DFT results

Co8NiGe (Cmmm) by r2SCAN -> elastic shear modulus 85 GPa, Young's modulus of elasticity 222 GPa